Simulation summary

PBE+SOC predicts that Rh (Fm-3m) has a DOS near E_F (about ±0.2 eV) of 1.298 states/eV per atom and an avg. Fermi velocity v_F of 5.985 10⁵ m/s.
DFT (PBEsol) gives AlCo (P63/mmc, #194) a DOS near E_F (about ±0.2 eV) of 0.841 states/eV per atom, an avg. Fermi velocity v_F of 3.344 10⁵ m/s, a DOS spin polarization near E_F of -42.41 % and a largest single-site spin moment (m_max) of 0.733 Bohr magnetons.
DFT (PBE) gives Al2GaGeSr2 (Pmm2, #25) ((100) biaxial strain, ε = +1.5%) a DOS near E_F (about ±0.2 eV) of 0.352 states/eV per atom.
DFT (r2SCAN) predicts that Si4TaTi2Zr (Pmmm, #47) (at 8 GPa) has a DOS near E_F (about ±0.2 eV) of 0.468 states/eV per atom.
rSCAN gives ordered CoSi0.25Ge0.75 (Pm, #6) a DOS near E_F (about ±0.2 eV) of 0.700 states/eV per atom.
SCAN predicts that body-centered cubic Ta has a DOS near E_F (about ±0.2 eV) of 1.281 states/eV per atom and an avg. Fermi velocity v_F of 6.338 10⁵ m/s.
PBE+D3(BJ) gives fluorite-type Al2Cu a DOS near E_F (about ±0.2 eV) of 0.279 states/eV per atom and an avg. Fermi velocity v_F of 11.47 10⁵ m/s.
DFT (PBEsol) predicts that As3Cd4Cu (P-6m2, #187) has a DOS near E_F (about ±0.2 eV) of 0.333 states/eV per atom.
DFT (LDA) gives HfZr4CN4 (R-3m) (+1.5% uniaxial strain along [0001]) a DOS near E_F (about ±0.2 eV) of 0.298 states/eV per atom, a strain energy per atom of 2.755 meV atom⁻¹ and a σ_uniaxial (tensile > 0) of 5.212 GPa.
vdW-DF-cx+U predicts that AgAuSb4Y2 (P-4m2, #115) has a DOS near E_F (about ±0.2 eV) of 0.293 states/eV per atom.
DFT (PBE) gives La2MoSbSe2 (P-4m2) (at 2 GPa) a DOS near E_F (about ±0.2 eV) of 0.783 states/eV per atom.
DFT (PBEsol) gives O6Pb2RuZr (Fm-3m, #225) (cell parameters taken from Ba2ZrRuO6) a DOS near E_F (about ±0.2 eV) of 0.298 states/eV per atom, a DOS spin polarization near E_F of -81.72 % and a largest single-site spin moment (m_max) of 1.372 Bohr magnetons.